Computed values

When SrSiF₆ (R3̄m, #166) is calculated with r2SCAN+rVV10, the computed bandgap is 8.73 eV.
We ran r2SCAN+rVV10 on La4YTe7 (C2/m) and found that its computed bandgap is 0.00 eV.
When Be₁₆GeSi₁₅As₃₂ (I4̄, #82) is calculated with r2SCANh, the computed bandgap is 1.78 eV.
When the rubidium zinc sulfide Rb₂Zn₃S₄ (Ibam, #72) is calculated with HSE06, the computed bandgap is 3.82 eV.
We ran r²SCAN on Ca₂Zn₁₆Al intermetallic (R3m, #160) and found that its computed bandgap is 0.00 eV.
We ran HSE06 on LaGeSe₃ (P2₁/c, #14) and found that its computed bandgap is 2.25 eV.
When the cadmium zinc telluride CdZn₄Te₅ (P3m1, #156) is calculated with DD-RSH-CAM with spin-orbit coupling, the computed bandgap is 1.95 eV.
When GdB₂O₄(OH) (P2₁, #4) is calculated with HSE06, the computed bandgap is 6.82 eV.
When Ta2S3 (P21/m) is calculated with r²SCAN, the computed bandgap is 0.00 eV.
When Hf₃Tc₂Pd intermetallic (P4/mmm, #123) is calculated with r²SCAN, the computed bandgap is 0.00 eV.
When the gadolinium zirconium oxide Gd₄Zr₃O₁₂ (P1̄, #2) is calculated with HSE06, the computed bandgap is 5.75 eV.
When the thorium palladium germanide ThPd₂Ge₂ (I4/mmm, #139) is calculated with r²SCAN, the computed bandgap is 0.00 eV.
We ran HSE06 on K-phase YSiO2N (C2/c) and found that its computed bandgap is 5.77 eV.
We ran r2SCAN+U on Li4Cr5Ti3O16 (Cm) and found that its computed bandgap is 0.22 eV.
We ran r2SCANh on Sc₁₇Ir₆AsO₃₆ (P1, #1) and found that its computed bandgap is 3.28 eV.
When Y2Ir2Ga (Immm) is calculated with GGA-PBEsol, the computed bandgap is 0.00 eV.
We ran an optimally tuned hybrid with spin-orbit coupling on the rubidium rhenium nitride Rb₃ReN₃ (P2₁/c, #14) and found that its computed bandgap is 3.10 eV.
Experiment gives ZnTe (F-43m) a band gap of 2.2 eV (approximate). When the zinc telluride ZnTe (P6₂22, #180) is calculated with G0W0 with spin-orbit coupling, the computed bandgap is 1.43 eV.
When BaSbSe₂F (P1̄, #2) is calculated with HSE06, the computed bandgap is 1.88 eV.
We ran HSE06 on the thallium platinum selenide TlPt₂Se₃ (P3̄m1, #164) and found that its computed bandgap is 0.57 eV.
We ran r²SCAN on the strontium bismuth oxide Sr₃Bi₂O (Cmcm, #63) and found that its computed bandgap is 0.00 eV.
When Ca2ZrO3 (Immm) is calculated with r²SCAN, the computed bandgap is 0.00 eV.
We ran r²SCAN on YCuGa₃ intermetallic (I4̄m2, #119) and found that its computed bandgap is 0.00 eV.
When the sodium aluminum selenide NaAlSe₂ (I4/mcm, #140) is calculated with DD-r2SCANH with spin-orbit coupling, the computed bandgap is 4.12 eV.